Computed values

When monoclinic Cs$_2$Na$_3$H$_5$ [C2/m] is calculated with DFT-PBEsol, the elastic Debye temperature is 229.0 K.